Simulation summary

- BaPtNiAl5 intermetallic (Imm2, orthorhombic), (100) slab, 8.2 Å film: HSE06 hybrid DFT (remark: doubtful: it includes the strain energy of another functional's geometry) E_surf 1.30 J m-2
- IrRh2Zn intermetallic (I-4m2, tetragonal): HSE06 hybrid DFT calculated band gap 0.00 eV
- PtCu4Ag intermetallic (C2/m, monoclinic): r2SCAN meta-GGA ρ_calc 11.73 g/cc, average nearest-neighbor distance 2.567 angstrom, length of lattice vector a 8.878 angstrom, lattice constant b 2.757 angstrom, c 7.015 angstrom, β angle of the conventional unit cell 113.2 degrees
- zirconium germanide Zr3Ge2 (P4/mbm, tetragonal): OFR2 DOS near EF (about ±0.4 eV) 0.717 states/eV per atom
- SrAg2Te2 (P-3m1), (10-11) surface, 14.2 Å film: N12 E_vac − E_CBM 2.99 eV
- Al1 As4 B1 Ga2 (P-42m, tetragonal), neutral V_As defect, 64-atom cell, from the pure elements: r2SCAN+SOC (remark: doubtful: it includes the strain energy of another functional's geometry) ΔEf 2.97 eV
- iron nickel silicide FeNi14Si (P4/mmm, tetragonal), neutral V_Ni defect (site 5 of 5), 32-atom cell: r2SCAN meta-GGA mean radial shift ⟨Δr⟩ of the defect's first neighbours (negative if inward) -0.030 angstrom, maximum host-atom displacement 0.068 angstrom
- CrAlSe3 (Cmc21): r2SCAN+rVV10 electron effective mass m* 0.78 m₀